First-principles data

A neutral vacant Se site in palladium diselenide (PdSe₂) in No. 61 (24-atom simulation cell) was studied in r2SCAN, where its N(E) within ~0.4 eV of EF equals 0.570 states/eV per atom.

Within PBE+D3, a (110)-oriented surface of chalcopyrite copper indium diselenide (film 4.2 angstroms in thickness) (remark: doubtful: it includes the strain energy of another functional's geometry) is found to have a surface energy γ of 0.57 J/m².

A free-standing 2D crystal of PtSeTe in No. 156 (N = 2 layers) was studied in PBE, where its N(E) within ~0.2 eV of EF equals 0.346 states/eV per atom.

W₅S₆Se₄ in No. 8 was studied in HSE06@PBE, where its computed largest energy gap near the Fermi level equals 1.412 eV and its computed HOMO-LUMO gap equals 1.412 eV.

A sheet of Ge4Se3Te in Cmc21 (2 layers) was studied in HSE06@PBE, where its E_vac − E_CBM equals 3.48 eV.

Within PBEsol, a neutral K vacancy in KNbO3 in P4mm (30-atom cell, from the pure elements) is found to have a formation energy E_f of 4.55 eV.

B₂NP in No. 160 was studied in PET-OMAD-S (machine-learned potential), where its cell volume per atom equals 8.7 Å³/atom.

The (110) surface of ZrSi2 in Cmcm (3.6 Å film) was studied in PBE (remark: doubtful), where its N(E) within ~0.2 eV of EF equals 0.675 states/eV per atom.

A thin (001)-oriented layer of MgMnGe (≈13 Å thick, Mg → Cd substitution at the outermost Mg sites) was studied in PBEsol, where its magnetic moment per atom equals 0.66 Bohr magnetons per atom.

W₃MoS₄Te₄ in No. 6 was studied in r2SCAN+D3(BJ), where its N(E) within ~0.4 eV of EF equals 0.272 states/eV per atom.

Within PBEsol, a (11-20)-oriented surface of NbSi₂C₃ in No. 156 (film 9.4 angstroms in thickness) is found to have a surface energy γ of 2.14 J/m².

TiMo₂ in No. 69 was studied in PET-OMat-S (machine-learned potential), where its cell volume per atom equals 15.9 Å³/atom.